compound	system	theory	remark	result
amorphous Al2O3	reaction Al-O + H2S → Al-SH + H-O of one molecule with one Al-O bond, at one 1.88 Å bond picked for a low transition state and for a low product, with the attacked Al bonded to 5 O, and the leaving O to 3 Al at angles of 94° and 131° to the bond	r2SCAN+rVV10	this method missed its lab check on reaction energies; a learned potential made the glass; other bonds change too; the search is unsure in glasses with a metal; the attacked bond doesn't fully break	net reaction energy E_rxn (reference: molecule in vacuum and empty glass matrix, negative values favorable) 0.09 eV
an isolated pair of neutral Co and Rb atoms	lowest electronic state found, spin-unrestricted	scalar-relativistic r2SCAN	spin-contaminated, so the true ground state's may differ	twice the total spin projection (2S_z) at 0.6 Å 0.00
vacant O site in amorphous Ga–Zn oxide (Ga:Zn = 5:1)	174-atom sample no. 3	HISS + transition-state theory with r2SCAN prefactors	a learned potential made the glass; not checked against measurements; the highest saddle's energy is only estimated; corrected for the glass's own relaxation	effective activation energy of defect diffusion, charge state +2, 100 to 400 °C 1.65 eV; common logarithm of the pre-exponential diffusion constant D₀ in cm² s⁻¹, charge state +2, 100 to 400 °C -0.5
amorphous Zr2Al2O7	one He atom, at one cell's bottleneck, in a ring of 1 Al, 3 Zr and 4 O atoms, centred 1.63 Å from the nearest atom of the undisturbed glass, closest contact He to O 1.90 Å	r2SCAN on r2SCAN+rVV10 geometries	not checked against measurements; a learned potential made the glass	activation energy for permeation, from the gas phase to the top of the easiest path through the glass 2.01 eV; diffusion activation energy ED (maximum along the most favourable pathway through the glass, measured from the most stable site) 1.45 eV
the aqueous cleavage of the Ge-H bond of Ge(GeH3)3-H (a cluster model of germanium) by water	3 further explicit waters, in pure water, direct path with no adduct	LC-ωPBE-D3(BJ)/SMD//B3LYP-D4	this method missed its lab check; the change with temperature is unreliable; ωB97M-V's barriers for Ge and SiGe are far above those from measured etch rates	decadic logarithm of the Eyring–Polanyi rate per bond in s⁻¹ at 80 °C in neat water -18.1; decadic logarithm of the Eyring–Polanyi rate per bond in s⁻¹ at 160 °C in neat water -14.0
loss of CO⁺ from gaseous Ir(CO)(NH3)⁺ to leave neutral Ir(NH3)	-	ωB97M-V//ωB97X-D3(BJ)	not checked against measurements	reaction energy for dissociation at 0 K 10.11 eV
the gas-phase reaction Sc(N(CH3)2)3 → Sc(N(CH3)2)2 + N(CH3)2	-	CCSD(T)//PBE0-D3(BJ)	not checked against measurements	molar reaction enthalpy at 298 K 375.5 kJ/mol
a-InGaZnO4 (low density, 5.24 g/cc)	nearest metal to an H on metal at an O vacancy holding one H (charge +1)	r2SCAN ΔSCF	not checked against measurements; a learned potential made the glass; without the cell's charged background, about 0.2 eV higher per unit of positive charge; some sites include a lasting rearrangement of the glass	mean In 3d core-level binding-energy shift over 4 In sites (relative to the In mean in the defect-free film) 0.13 eV; min. ΔBE(In 3d) (4 In sites, vs. mean In BE of the defect-free film) -0.05 eV; shift in In 3d core-electron binding energy (ΔCEBE) from the In average of the film without defects, maximum of 4 indium sites 0.41 eV
ZnO:Se (P63mc, [Se] = 2.6×10²¹ cm⁻³, 6.25% of O sites)	periodic array of neutral dopants, at the undoped r2SCAN lattice, no spin-orbit coupling	HSE06 on r2SCAN geometries	not checked against measurements	ratio of doped to pristine conduction band velocity where EF would lie with one electron per dopant, corrected for the array's zone folding 1.02; spectral weight of the unfolded conduction band at the level corresponding to one electron per dopant 89 %; contribution of selenium orbitals to the conduction band at the hypothetical Fermi surface for one electron per dopant 3.0 %; site-projected conduction-band weight (replaced atom, before doping, at the level reached with one electron per dopant) 3.6 %
gaseous CF2=C=CF2	name: tetrafluoroallene	binary-encounter-Bethe (BEB) theory on Hartree-Fock orbitals with an ωB97M-V threshold	not checked against measurements	electron-impact TICS at 12 eV 0.188 Å²; electron-impact TICS at 15 eV 0.719 Å²; electron-impact TICS at 20 eV 1.51 Å²; electron-impact TICS at 30 eV 3.75 Å²; electron-impact TICS at 50 eV 6.53 Å²; electron-impact TICS at 70 eV 7.71 Å²
polar Pca2₁ phase of ZrO2 with 6.25 cat.% Sr and compensating vacancies on 3.12% of O sites	stress-free, one quasi-random Zr30Sr2O62 cell	r2SCAN+rVV10	not checked against measurements	mean optical dielectric constant 4.92
bare AlN(10-10) surface	Mo atom (in ClMoO2; bonded to 2 O and Cl, and to 2 N of the surface) of reacted MoO2Cl2 (split into ClMoO2 (on Al and N) and Cl (on Al)), coverage 1.08 per nm²	r2SCAN on r2SCAN+rVV10 geometries	other products may be lower	Mo Bader charge (ground state) 2.45 e
polar Pca2₁ phase of Hf0.5Zr0.5O2 with 6.25 cat.% Gd and compensating vacancies on 1.56% of O sites	clamped to the polar phase's (001) plane at -2% biaxial strain, in its own lowest orientation, one quasi-random Hf15Zr15Gd2O63 cell	LDA	not checked against measurements	relative energy with respect to the ferroelectric Pca2_1 film -24.5 meV per formula unit
uncovered (111) face of iridium	surface Ir atom (bonded to 9 Ir, and to C of the adsorbate; 0.1 Å above the adsorbate-free surface's top heavy atom; one of 2 alike) beside reacted RuCp2 (split into C10H8Ru (on Ir) and 2 × H (on Ir)), coverage 0.98 per nm²	r2SCAN ΔSCF on r2SCAN+rVV10 geometries	its lab check passed, but had no case like this; other products may be lower	Ir 4f7/2 core-electron binding energy (CEBE) from EF on a scale anchored to one measured line 60.73 eV; Ir 4f7/2 CLS relative to the substrate component -0.08 eV; initial-state contribution to the substrate-referenced iridium 4f7/2 binding-energy shift -0.25 eV; core-hole screening contribution to the Ir 4f7/2 BE shift relative to the substrate signal 0.17 eV
OH-terminated α-cristobalite SiO2(101) bearing 4.9 single Si–OH groups per square nanometer	Si atom (in C3H7O2Si; bonded to O and 2 C, and to O of the surface) of the adsorbed product of the step O-SiMe2(NMe2)* + HCOOH → O-SiMe2(O2CH)* + HNMe2 (earlier: SiMe2(NMe2)2 binds at O-H and loses NMe2 as HNMe2), coverage 0.61 per nm²	HSE06 ΔSCF on r2SCAN+rVV10 geometries	its lab check passed, but had no case like this; the product may have lower forms	EB(Si 2p3/2) (adsorbate-free surface E_vac = 0, calibrated to one experimental line) 107.94 eV; Si 2p3/2 CLS relative to the substrate component -0.76 eV
hydroxylated m-ZrO2(-111) at a bridging OH coverage of 4.5 nm⁻²	C atom (bonded to 3 H and C) of intact adsorbed EtSH, coverage 0.75 per nm²	PBEsol ΔSCF on r2SCAN+rVV10 geometries	not checked against measurements; at best metastable, as a reacted form is lower	C 1s ΔBE vs. C bonded to 3 H and C in EtSH gas -0.88 eV